First-principles data

Hf3 Nb5 Ru4 in I4/mmm, +2% uniaxial strain along [001], other dimensions held by LDA => N(E) within ~0.4 eV of E_F 0.844 states/eV per atom
Ca2 Se5 W1 in C2 by PBEsol => lowest zone-center optical phonon frequency (negative if imaginary) 34.84 1/cm